DFT results

bare RuAl(110), Ru atom (in O3Ru; bonded to 3 O, and to 2 Ru of the surface) of reacted RuO4 (split into O2Ru (on Al and Ru) and 2 × O (on Al and Ru)), coverage 1.00 per nm² by r2SCAN ΔSCF on r2SCAN+rVV10 geometries (remark: its lab check passed, but had no case like this; other products may be lower; less sure for a transition metal in a compound) => Ru 3d5/2 CLS relative to the substrate component 2.28 eV, Ru 3d5/2 BE shift from the substrate line (initial-state part only) 2.34 eV, final-state (screening) contribution to the Ru 3d5/2 binding energy shift from the substrate line -0.06 eV